First-principles data

crystal & system & theory & remark & final-state (screening) part of the O 1s shift (relative to the substrate's own line) [eV] \\
\hline
hydroxyl-terminated wurtzite ZnO(0001) with bridging OH at a surface density of 5.6 nm⁻² & surface O atom (bonded to H and 2 Zn; accepting an H bond from O; 0.1 Å above the adsorbate-free surface's top heavy atom; one of 2 alike) beside intact adsorbed HfCp(NMe2)3, surface coverage 0.92 nm⁻² & r2SCAN ΔSCF on r2SCAN+rVV10 geometries & its lab check passed, but had no case like this; the slab has an unscreened polarization field; partly dissociated, with a bond stretched by over 18%; a bond of the surface opens; less sure, as electrons probably drifted into a level that the hole pulls down & 0.97 \\